Simulation summary

[DFT (PBEsol)] SnIn2GeO6 (R3): volume = 12.8 Å³ per atom